| formula | case | functional | remark | transition-state interatomic distance of the H–Br bond made in the reaction [angstrom] | transition-state interatomic distance of the Sn–O bond made in the reaction [angstrom] | R(O-H) in the transition-state geometry, bond broken [angstrom] | R(Sn-Br) in the transition-state geometry, bond broken [angstrom] | νi(TS), lower bound [cm-1] |
|---|---|---|---|---|---|---|---|---|
| hydroxylated β-Ga2O3(010), with 5.8 terminal OH and 5.8 bridging OH per nm² | reaction O-SnBr3* + H2O → O-SnBr2(OH)* + HBr (co-reactant's ligand exchange; following O-H* + SnBr4 → O-SnBr3* + HBr; the grafted Sn is bonded to one O and two OH of the surface), 1.37 nm² cell | r2SCAN+rVV10 | the saddle covers only part of the step | 2.19 | 2.30 | 0.99 | 3.14 | 69 |